According to B3LYP-D4/C-PCM with 12 explicit outer waters, [Ru(C2H8N2)3]3+ in water (octahedral, doublet, ligand bound by 6 amine N; ligand, in any protonation state: ethylenediamine) has a mean bond length from Ru to the ligand's amine N of 2.119 Å, a number of hydrogen bonds donated to the outer waters of 7 and a number of hydrogen bonds accepted from the outer waters of 0.00.